Compound & Space group & System & Theory & Remark & Result \\
\hline
tetragonal BaTiO$_3$(001) film (space group P4mm) between two short-circuited SrO-terminated SrRuO$_3$(001) electrodes & - & 17 cation planes thick, ending in TiO2, cubic perovskite SrRuO3 strained to fit the film, abrupt single-domain model, with Al in place of all the outermost cations at its top interface, polarized toward the top interface, reached by spontaneous reversal from the opposite polarity & TASK on r2SCAN+rVV10 geometries & the same calculation in HSE06 missed its lab check; sensitive to spin & E$_C$ − E$_F$ at the interface that the polarisation points away from 1.62 eV; n-type Schottky barrier with polarisation pointing towards the interface 1.67 eV; hole barrier height for polarization directed away from the interface 1.00 eV; Schottky barrier for holes Φ$_{Bp}$ (P toward the contact) 0.96 eV \\
same-plane nearest-neighbor tellurium vacancy pair in an isolated 2H-WTe$_2$ monolayer & - & - & HSE06 & such sites, shapes and spins missed their lab check & total magnetic moment (spin only) in charge state +1 1 μB; total magnetic moment (spin only) in charge state 0 0.0 μB; total magnetic moment (spin only) in charge state -1 1 μB; total magnetic moment (spin only) in charge state -2 0.0 μB \\
uncovered amorphous HfO$_2$ surface & - & etch step *OH + *OH → *O + H2O(g) (H2O forming from OH and a neighbouring OH; once the site has reacted with 2 HBr), surface unit cell of 1.19 nm² & HSE06-D3(BJ)//r2SCAN+rVV10 & not checked against measurements; one patch of a glass that a learned potential made & desorption energy of the product molecule 1.12 eV \\
antipolar orthorhombic (Pbca) HfO2 with Sr on 3.12% of the cation sites and compensating vacancies on 1.56% of the O sites & - & clamped to the polar phase's (111) plane at +3% biaxial strain, in its own lowest orientation, one quasi-random Hf31SrO63 cell & r2SCAN+rVV10 & not checked against measurements & short lattice constant of the pseudocubic cell 5.088 Å; intermediate edge length of the pseudocubic cell 5.126 Å; longest pseudocubic lattice parameter 5.299 Å \\
indium(III) phosphide (InP) & - & Zr atom occupying an In lattice site ($\mathrm{Zr_{In}}$) & HSE06 & - & minimum Zr–P interatomic distance in charge state +1 2.52 Å; Zr off-site displacement, q = +1 0.09 Å \\
a-SiO$_2$ (4.1 OH/nm²) & - & full inhibitor layer of 2,2,6,6-tetramethyl-3,5-heptanedione (enol) (bound by Hthd + OH* → C11H19O2* + H2O), inhibitor coverage 1.4 nm⁻² (molecules), 1.45 nm² cell & r2SCAN+rVV10 & one patch of a glass that a learned potential made; the full layer is unfavourable at 200 °C and 100 Pa; the slab has a lower form & maximum pinhole diameter after loss of the most weakly bound molecule 6.9 Å; fractional surface coverage by the molecules' van der Waals spheres 0.73; largest pinhole diameter 3.4 Å; average elevation of the molecules' outermost atoms above the surface 4.9 Å \\
nitrided SiO$_2$ layer on (110)-oriented Si & - & Si atom (bonded to 1 N at 1.69 Å and 2 Si at 2.31 to 2.32 Å; 1.7 Å from the defect's centre; 1.2 Å into the Si from the interface) at an N dangling bond (backed by two Si) (charge +1; 0.2 Å into the Si from the interface) in a stack & HSE06 & one small model of the interface; the defect has rebonded away from its first site & IAO-derived net atomic charge q(Si) in the ground state 0.63 e \\
decomposition of surface-bound BH$_2$OC(CH$_3$)(CHC(CH$_3$)(O)) to adsorbed acetylacetonate and adsorbed BH$_2$ on rhodium (211) & - & acac: acetylacetonate & r2SCAN+rVV10//rev-vdW-DF2 & not checked against measurements; the slab's lower magnetic state isn't used & ΔE$_r$ (each adsorbed species calculated separately) 0.04 eV \\
H-transfer step from adsorbed CH$_2$CH(C)O to the Mo(111) surface, CH$_2$CH(C)O* → CHCH(C)O* + H* & - & - & harmonic transition-state theory on RPBE//rev-vdW-DF2 & - & log10 k$_{fwd}$ (s⁻¹) at 200 °C 6.9; log10 k$_{fwd}$ (s⁻¹) at 300 °C 7.9; log10 k$_{fwd}$ (s⁻¹) at 400 °C 8.6; log10 of the reverse rate constant in s⁻¹ at 300 °C, per site at unit coverages 3.5 \\
the reaction Si3H8* → SiH3SiH2SiH2* + H* on Si/Ti-terminated C54-TiSi2(131) (axes a < b < c) & - & - & harmonic transition-state theory on rev-vdW-DF2 & this method missed its lab check on barriers; it probably has a faster way to split & log10 k$_{fwd}$ (s⁻¹) at 200 °C 13.0; log10 k$_{fwd}$ (s⁻¹) at 300 °C 13.1; log10 k$_{fwd}$ (s⁻¹) at 400 °C 13.1; log10 of the probability of reaction per surface impingement from the gas at 300 °C 0.0 \\
bare Cu(111) & - & bis(ethylcyclopentadienyl)ruthenium adsorbed on a full inhibitor layer of aniline (bound by aniline → C6H6N* + ½ H2; 5.4 per nm²), less one molecule per cell,, 1.48 nm² cell & r2SCAN+rVV10 & not checked against measurements & non-dissociative adsorption energy (negative if bound) -0.67 eV \\
InP (F-43m) with Bi on 1.56% of the P sites (3.1×10²⁰ cm⁻³) & - & periodic array of neutral dopants, at the undoped r2SCAN+rVV10 lattice, no spin-orbit coupling & TASK on r2SCAN geometries & not checked against measurements & v$_{doped}$/v$_{undoped}$ (conduction band velocity, supercell folding corrected, at the filling level for one electron per dopant) 1.01; conduction-band unfolding weight at the nominal Fermi energy for one electron per impurity 98 %; Bi contribution to the conduction band at the energy reached by filling it with one electron per dopant 0.4 %; projected weight of the undoped conduction band on the atom to be replaced, at the level one electron per dopant would reach 0.7 % \\
gas-phase DEA reaction ZrF$_4$(AsH$_3$) + e⁻ → ZrF$_3$(AsH$_3$) + F⁻ & - & - & B2GP-PLYP-D3(BJ)//ωB97X-D3(BJ) & not checked against measurements & thermochemical threshold at 0 K 3.38 eV \\
In$_2$O$_3$ (amorphous) & - & In atom (bonded to 6 O at 2.09 to 2.29 Å), pristine structure from quench run 3 & HSE06 on r2SCAN geometries & such values missed their lab check, which had only other elements; a learned potential made the glass & quadrupole coupling constant C_Q of ¹¹⁵In -285 MHz \\
unimolecular decomposition of WOCl$_2$(g) to WCl$_2$(g) and O(g) & - & - & r2SCAN-D4//ωB97X-D3(BJ) & not checked against measurements; a ground state's spin is unsure & dissociation energy at 0 K 7.83 eV \\
C & Fd-3m & F on C's site, charge -1, 2 unpaired electrons, no free-carrier scattering, 1e20 defects/cm³ & HSE06 (partly with r2SCAN force constants) + T-matrix and Boltzmann transport & the same calculation in r2SCAN missed its lab check on dopants that give free carriers; leaves out scattering by the defect's spin or reorientation; from a small supercell, whose images affect the defect strongly & mean defect scattering rate of 4 THz phonons 0.71 ns⁻¹; mean defect scattering rate of 6 THz phonons 12 ns⁻¹; mean defect scattering rate of 8 THz phonons 130 ns⁻¹; mean defect scattering rate of 12 THz phonons 160 ns⁻¹; mean defect scattering rate of 16 THz phonons 130 ns⁻¹; mean defect scattering rate of 24 THz phonons 120 ns⁻¹ \\
gas-phase reaction Al(OtBu)3 + NH3 → Al(NH2)(OtBu)2 + tBuOH & - & - & transition-state theory on r2SCAN-D4//PBE0-D3(BJ) & not checked against measurements; the saddle lies below the separated products; the reactants first form a complex; the barrier from the reactants' complex may be much higher & log10 of the rate per molecule in s⁻¹ at a co-reactant partial pressure of 100 Pa and 200 °C 3.8; log10 of the rate per molecule in s⁻¹ at a co-reactant partial pressure of 100 Pa and 300 °C 4.9; log10 of the rate per molecule in s⁻¹ at a co-reactant partial pressure of 100 Pa and 400 °C 5.6 \\
clean Ru(0001) & - & reaction Hf(OiPr)4 → C12H27HfO4* + H* (by C-H scission; Hf(OiPr)4 = tetraisopropoxohafnium) at a full inhibitor layer of aniline (bound by aniline → C6H6N* + ½ H2; 1.9 per nm²), less one molecule per cell,, 1.57 nm² surface unit cell, gas-phase pressure of 10 Pa & transition-state theory on optB88-vdW//r2SCAN+rVV10 & not checked against measurements; assumes that the H is carried off; with estimated vibrations & log10 of the net turnover frequency in s⁻¹ at 150 °C, neglecting competing reactions 2.2; log10 of the net turnover frequency in s⁻¹ at 250 °C, neglecting competing reactions 3.8; log10 of the net turnover frequency in s⁻¹ at 350 °C, neglecting competing reactions 4.0 \\
XeF$_2$ adsorbed at the fluorinated (0001) face of α-Al$_2$O$_3$, 15.3 bridging F per square nanometre & - & not dissociated, surface concentration 0.73E14 cm-2 & r2SCAN+rVV10 & - & minimum nonbonded Xe(ads)···F(surf) distance 3.24 Å; largest change in d(Xe–F) from the free to the adsorbed molecule 0.007 Å \\
gaseous 1,2,4-triazole & - & C atom (bonded to H and 2 N; C-N 1.32 to 1.34 Å), gas phase, single molecule & HSE06 ΔSCF on r2SCAN+rVV10 geometries & - & binding energy E$_b$ of the carbon 1s level with respect to the vacuum level on a scale anchored to one measured peak 292.87 eV; C 1s chemical shift referenced to the carbon atom bonded to 4 H in the free CH$_4$ molecule 2.03 eV \\
clean Ru(0001) vs. β-Si$_3$N$_4$(0001) (6.0 OH/nm², 6.0 NH/nm²) & - & initial uptake of bis(acetylacetonato)dicarbonylruthenium with no inhibitor, precursor gas at 10 Pa & transition-state theory on r2SCAN+rVV10 (no better than guessing on published processes) & this method missed its lab check on sticking probabilities; first steps on ideal surfaces, not a film's selectivity; the slab has a lower form; this approach missed its lab check on selectivity; uptake on Ru(0001) may be too high; uptake on hydroxylated Si3N4 may be too low & log10(rate on Ru(0001) / rate on hydroxylated Si$_3$N$_4$) at 150 °C 11.5; log10(rate on Ru(0001) / rate on hydroxylated Si$_3$N$_4$) at 250 °C 10.1; log10(rate on Ru(0001) / rate on hydroxylated Si$_3$N$_4$) at 350 °C 9.5 \\
gas-phase dissociation GaMe2(OSiH3) → GaMe2 + SiH3O & - & - & CCSD(T)//ωB97X-D3(BJ) & not checked against measurements & dissociation energy at 0 K 5.08 eV \\
single Al atom on freestanding pristine graphene & - & - & HSE06+rVV10 on r2SCAN+rVV10 geometries & the same calculation in r2SCAN+rVV10 missed its lab check; may not be converged & binding energy at the most stable site, relative to the free atom (positive = bound) 1.14 eV; energy at the penetration transition state, referenced to the free atom 8.01 eV \\
reaction Ti(CH3CH(CH3)O)4(NH)* → Ti(CH3CH(CH3)O)3(NH)* + CH3CH(CH3)O* on N/Ti-terminated TiN(100) & - & - & harmonic transition-state theory on rev-vdW-DF2 & this method missed its lab check on barriers & log10 k$_{fwd}$ (s⁻¹) at 200 °C 2.4; log10 k$_{fwd}$ (s⁻¹) at 300 °C 4.2; log10 k$_{fwd}$ (s⁻¹) at 400 °C 5.5; log10 of the reverse rate constant in s⁻¹ at 300 °C, per site at unit coverages 3.7 \\
Sr adatom on free-standing 1L 1H-WS$_2$ with one V_W point defect & - & - & HSE06+rVV10 on r2SCAN+rVV10 geometries & not checked against measurements; leaving the opening costs more & penetration barrier through the sheet from the landing site 1.10 eV \\
scandium trialuminide (Al$_3$Sc) & Pm$\bar{3}$m, no. 221 & (110)-oriented surface, outer planes as cut: AlSc/Al2/AlSc/Al2 at depths of 0.0/1.4/2.9/4.3 Å & r2SCAN+rVV10//rev-vdW-DF2 & not checked against measurements & surface energy γ (at mid-range chemical potentials) 1.9 J m-2 \\
otherwise hydrogen-terminated Si(001) 2x1 surface & - & reaction SnH4(g) → SnH3* + H* (dissociative adsorption; SnH3 goes to the Ge atom and H to the Si atom) at the two atoms of one dimer (bare Si and bare Ge), surface cell area 2.36 nm² & r2SCAN+rVV10 & - & transition-state interatomic distance of the Sn–Ge bond made in the reaction 3.28 Å; transition-state interatomic distance of the H–Si bond made in the reaction 1.62 Å; TS bond length of the Sn–H bond that is cleaved 1.93 Å; lower bound on the magnitude of the imaginary frequency at the transition state 43 cm^-1 \\
rutile-phase TiO$_2$ & - & film orientation: (111), biaxial strain: +0.5%, SG: C2, axes: ideal rutile cell, a ≤ b & PBEsol & not checked against measurements; its symmetry isn't settled & cell parameter a 4.609 Å; lattice constant b 4.609 Å; c-axis lattice constant 2.939 Å; cell volume per formula unit 31.22 Å3; maximum deviation of the cell angles from 90° 0.3 deg \\
NH$_2$/NH-terminated a-Si$_3$N$_4$ (4.3 NH$_2$ nm⁻², 4.3 NH nm⁻²) & - & adsorbed product of the step N-H* + Hf(NMe2)4 → N-Hf(NMe2)3* + HNMe2, surface coverage 0.86 nm⁻² & r2SCAN on r2SCAN+rVV10 geometries & one small patch, and a learned potential made the glass; the surface is metastable, as it has a lower form; the product may have lower forms & ΔE$_{vac}$ relative to the adsorbate-free surface -0.02 eV \\
polar Pca2₁ phase of HfO$_2$ with 3.12 cat.% Mg and compensating vacancies on 1.56% of O sites & - & biaxially strained (+2%) (001) film, one Hf$_{31}$MgO$_{63}$ special quasi-random supercell, monodomain state, direction 1 the long axis and direction 3 the polar axis, with P measured from fluorite & r2SCAN & not checked against measurements & elastic constant C$_{11}$ 215 GPa; elastic constant C$_{22}$ 366 GPa; elastic constant C$_{33}$ 364 GPa; elastic constant C$_{23}$ 105 GPa; elastic constant C$_{13}$ 55 GPa; elastic constant C$_{12}$ 59 GPa \\
an isolated pair of neutral Rb and La atoms & - & lowest electronic state found, head-on collision, by centre-of-mass energy & scalar-relativistic PBE0 & not checked against measurements & distance of closest approach at 1 eV 2.544 Å; distance of closest approach at 3 eV 2.280 Å; distance of closest approach at 10 eV 1.949 Å; distance of closest approach at 30 eV 1.618 Å; distance of closest approach at 100 eV 1.269 Å; distance of closest approach at 300 eV 0.966 Å \\
L12 Al3Zr(111) under a thin melt-quenched TiN layer & - & layer of 43 atoms per nm², mean of 2 samples, 116 Å² surface cell & r2SCAN + Boltzmann transport & this method missed its lab check on pure metals; a learned potential made the layer; so thin a layer can crystallize, which makes the result depend on the cell; a wider cell would probably scatter more; a lower electronic state was found but not used & diffusivity of surface scattering, 1 - p (0 if perfectly specular) 0.641; surface-scattering contribution to the resistivity–thickness product per surface, thick-film limit 11.26 μΩ cm nm \\